DFT results

Formula  System  Theory  Remark  Result
a-HfO2 (6.7 OH/nm²)  tetrakis(dimethylamido)hafnium adsorbed on a full inhibitor layer of benzotriazole (bound by benzotriazole + OH* → C6H4N3* + H2O; 4.2 per nm²), less one molecule per cell,, 1.19 nm² supercell, gas pressure 10 Pa  transition-state theory on r2SCAN+rVV10  not checked against measurements; one patch of a glass that a learned potential made; with estimated vibrations  log10 of the equilibrium fractional coverage by the intact molecule, ignoring reactions (250 °C) -8.5
hydroxylated wurtzite ZnO(0001), with 5.6 bridging OH per nm²  reaction O-H* + MoCl5 → O-MoCl4* + HCl, 1.08 nm² cell  HSE06-D3(BJ)//r2SCAN+rVV10  r2SCAN+rVV10 missed its lab check on barriers; a higher saddle may lie on the way; the polar slab has an unscreened field; the saddle may be that of another motion  transition-state energy (relative to the separated reactants) -3.53 eV
amorphous MoO3 with 4.1 OH per nm² (a model of molybdenum's native oxide)  reaction Ru(EtCp)2 → C14H17Ru* + H* (by C-H scission; Ru(EtCp)2 = bis(ethylcyclopentadienyl)ruthenium) at a full inhibitor layer of bis(dimethylamino)dimethylsilane (bound by SiMe2(NMe2)2 + H* → SiC4H12N* + C2H7N; 2.0 per nm²), 1.46 nm² cell  rev-vdW-DF2//r2SCAN+rVV10  not checked against measurements; a structure isn't fully relaxed; from a constrained structure, not a true saddle; one patch of a glass that a learned potential made  transition-state energy (relative to the separated reactants) 1.12 eV; activation barrier (from the adsorbed state) 1.80 eV; shift of the transition-state energy by the inhibitor (inhibited less uninhibited surface, each at its best site) 0.86 eV
clean (111) surface of copper  reaction [C6H6N]* + SiH(NMe2)3 → NMe2* + [C6H6N]SiH(NMe2)2 (SiH(NMe2)3 = tris(dimethylamino)silane) at a full inhibitor layer of aniline (bound by aniline → C6H6N* + ½ H2; 5.4 per nm²), less one molecule per cell,, 1.48 nm² supercell, gas pressure 10 Pa  transition-state theory on rev-vdW-DF2//r2SCAN+rVV10  not checked against measurements; a lower path may exist; a surface atom is drawn up, over an unknown barrier; an inhibitor lifts off the surface, over an unknown barrier; from a constrained structure, not a true saddle; with estimated vibrations  Arrhenius activation energy of the reaction from the adsorbed state (250 °C) 4.12 eV; log10 of the rate constant of the reaction from the adsorbed state in s⁻¹ (250 °C) -27.6; log10 of the reaction probability per collision (250 °C) -42.3
hydroxylated hexagonal La2O3(0001), with 10.0 OH per nm²  reaction [C6H5N]H* + Hf(NMe2)4 → [C6H5N]Hf(NMe2)3* + HNMe2 (Hf(NMe2)4 = tetrakis(dimethylamido)hafnium) at a full inhibitor layer of aniline (bound by aniline + OH* → C6H6N* + H2O; 3.3 per nm²), less one molecule per cell,, 1.20 nm² cell  r2SCAN+rVV10  the slab has a lower form; the surface has many forms, and lower ones may exist  reacting H-N distance at the transition state (shorter of two) 1.30 Å; reacting H-N distance at the transition state (longer of two) 1.33 Å; reacting Hf-N distance at the transition state (shorter of two) 2.17 Å; reacting Hf-N distance at the transition state (longer of two) 2.46 Å
methylated amorphous SiO2 (a model of SiOCH), with 2.8 Si-CH3 and 1.4 OH per nm²  reaction C4H7O2* + H2 → nPrCOOH + H* at a full inhibitor layer of butanoic acid (bound by nPrCOOH + OH* → C4H7O2* + H2O; 0.7 per nm²), 1.45 nm² cell, gas at 10 Pa  transition-state theory on r2SCAN+rVV10  this method missed its lab check on layers' densities and losses; one patch of a glass that a learned potential made; the slab may have a lower form  log10 of the net rate per site in s⁻¹, ignoring competing reactions (150 °C) -15.4; log10 of the net rate per site in s⁻¹, ignoring competing reactions (250 °C) -12.0; log10 of the net rate per site in s⁻¹, ignoring competing reactions (350 °C) -9.7; log10 of the net rate per site in s⁻¹, ignoring competing reactions (450 °C) -8.1
hydroxylated monoclinic ZrO2(-111), with 4.5 bridging OH per nm², carrying the product of O-H* + Ru(PhEt)(Et-chd) → O-Ru(PhEt)(Et-chd·H)*  H2 adsorbed, 1.33 nm² supercell, gas pressure 10 Pa  transition-state theory on HSE06-D3(BJ)//r2SCAN+rVV10  not checked against measurements  log10 of the equilibrium fractional coverage by the intact molecule, ignoring reactions (250 °C) -7.3
bare TiN(100)  reaction Mo(CO)6 → Mo(CO)5* + CO* at a full inhibitor layer of pyridine (bound by pyridine → C5H4N* + ½ H2; 4.5 per nm²), less one molecule per cell,, 1.78 nm² cell  r2SCAN+rVV10  not checked against measurements; its electronic state is in doubt  activation barrier (from the adsorbed state) 1.09 eV